compound	space group	system	functional	remark	result
(010)-oriented PtPdGeSi surface	Pmc2_1	t_film = 18.5 Å	r2SCAN meta-GGA	doubtful: it includes the strain energy of another functional's geometry	E_surf 1.9 J/m2
ordered Hf0.5Zr0.5O2	I4_1/a	-	PBE0@PBE	-	calculated band gap Eg 7.0 eV
W2MoS8O	Cmmm	-	DFT (PBEsol)	-	density of states within about 0.4 eV of the Fermi energy 0.532 states/eV per atom
ordered InTe0.5Se0.5	Cm	two-dimensional crystal, 1-layer	MACE-MPA-0+D3(BJ) (machine-learned potential)	-	formation energy -0.3 eV per atom
ordered LiSe0.25S0.75	P3m1	-	DFT (PBEsol)	-	directionally averaged hole effective mass (harmonic mean) 0.768 m_0; maximum zone-centre vibrational frequency of the computational cell 440.1 1/cm; excess enthalpy over a mechanical mixture of P63/mmc LiS and P63/mmc LiSe 8.989 meV atom⁻¹
In8AsPSb6	Imm2	-	SevenNet-l3i5 (machine-learned potential)	-	cell volume per atom 34 Å³/atom
MgZrTiO5	Amm2	-	r2SCAN meta-GGA	-	lattice parameter along the a axis 10.23 Å; unit cell dimension b 3.871 Å; cell parameter along the c axis 10.06 Å
Ba4Cl3F5	Pm	-	DFT (PBEsol)	-	Hill shear modulus 8.30 GPa; aggregate Young's modulus Y (VRH) 23.17 GPa; maximum zone-centre vibrational frequency of the computational cell 317.6 1/cm; νH 0.395; longitudinal acoustic velocity (polycrystalline average) 3.259 km/s; aggregate shear-wave velocity VS 1.357 km/s
barium strontium hafnium oxide BaSrHf2O6	I-42m	(100) face, t_film = 11.7 Å	MACE-MPA-0 (machine-learned potential)	-	E_surf 1.2 J/m2
NaPt3B	P6/mmm	neutral Na vacancy (14-fold site), 30-atom cell	r2SCAN meta-GGA	-	mean radial shift ⟨Δr⟩ of the defect's first neighbours (negative if inward) -0.050 Å; largest host-atom relaxation distance 0.428 Å
AuZr2	I4/mmm	-	DFT (PBE)	-	density of states within about 0.2 eV of the Fermi energy 0.524 states/eV per atom; average electron speed at the Fermi level 4.476 10⁵ m/s
BiSb3S3Te3	-	neutral Bi antisite on the Te site (site 2 of 3) in a sheet, 20 atoms per supercell	DFT (PBE)	doubtful	electron work function 4.8 eV
(010)-oriented ordered Mg0.25Cd0.75O surface	Amm2	t_film = 8.7 Å	PBE+D3(BJ)	doubtful: it includes the strain energy of another functional's geometry	E_surf 2.1 J/m2
Fe2CoAl intermetallic	P4/mmm	-	DFT (PBEsol)	-	magnetization M 1.4 Bohr magnetons per atom
Ge2SiC	R3m	-	DFT-LDA	-	lattice parameter along the a axis 3.531 Å; cell parameter along the c axis 17.87 Å
zincblende Sn0.5Ge0.5	-	In dopant on a Sn site, 6.25% In doping	DFT-LDA	doubtful	density of states within about 0.4 eV of the Fermi energy 0.117 states/eV per atom
Ge3Si3N8	R-3m	Al substituting for Si (4-fold site), 1 in 6	DFT (PBE)	-	lattice parameter along the a axis 5.719 Å; cell parameter along the c axis 14.07 Å; ⟨d⟩ from the doped site to its 4 NNs 1.891 Å; change in average atomic volume 1.759 %
tantalum vanadium phosphide TaVP2	Imm2	(010) face, t_film = 9.9 Å	DFT (PBE)	-	density of states within about 0.2 eV of the Fermi energy 0.610 states/eV per atom
(010)-oriented W2MoGeSi5 surface	Cm	t_film = 9.1 Å	DFT (PBEsol)	-	density of states within about 0.2 eV of the Fermi energy 0.543 states/eV per atom
tantalum titanium carbide Ta2TiC3	P-3m1	-	DFT (PBEsol)	-	cell volume per atom 11 Å³/atom
tin magnesium cadmium oxide Sn2MgCdO4	-	two-dimensional crystal	r2SCAN meta-GGA	doubtful	VBM depth below vacuum 5.7 eV
(110)-oriented LaSO surface	Cmce	t_film = 5.4 Å	revTPSS	-	calculated Eg^dir 2.380 eV
InGaBAs3	P3m1	neutral In-on-Ga antisite, 24-atom cell	DFT (PBE)	-	mean radial shift ⟨Δr⟩ of the defect's first neighbours (negative if inward) 0.116 Å; largest host-atom relaxation distance 0.118 Å
TaSiC2	P-4m2	B dopant on a C site, 1/16 substitution	DFT (PBE)	-	density of states within about 0.4 eV of the Fermi energy 0.472 states/eV per atom
Fe6AlInC2	Fm-3m	-	DFT (PBEsol)	-	density 7.820 g/cm3; average nearest-neighbor distance 2.036 Å; lattice parameter along the a axis 7.521 Å; In–neighbour distance averaged over the 12 closest atoms 2.659 Å
Ag8O3F	P-3m1	-	BLYP	-	density of states within about 0.4 eV of the Fermi energy 0.459 states/eV per atom; excess enthalpy over a mechanical mixture of P-3m1 Ag2F and P-3m1 Ag2O -6.892 meV atom⁻¹
CuZnAl4 intermetallic	I422	(100) face, t_film = 6.2 Å	AM05	-	E_surf 1.3 J/m2
(10-10)-oriented vanadium aluminium carbide MAX phase surface	P6_3/mmc	t_film = 5.0 Å	DFT-LDA	doubtful: it includes the strain energy of another functional's geometry	E_surf 3.4 J/m2
WP	-	(11-20) film, about 10 Å thick, with Sb for the outermost P	DFT (PBEsol)	-	density of states within about 0.2 eV of the Fermi energy 0.639 states/eV per atom
beryllium cadmium telluride BeCd2Te3	P3m1	I dopant on a Te site (next to 3 Be and 1 Cd), 1/12 substitution	PW91	doubtful: it includes the strain energy of another functional's geometry	substitutional energy 0.6 eV
(100)-oriented epsilon-dititanium nitride surface	P4_2/mnm	t_film = 19.8 Å	DFT (PBE)	-	density of states within about 0.2 eV of the Fermi energy 0.737 states/eV per atom
Nb2S3Se	P3m1	Ta substituting for Nb (site 4 of 4), 25% Ta	r2SCAN+D3(BJ)-ATM	doubtful	density of states within about 0.4 eV of the Fermi energy 0.646 states/eV per atom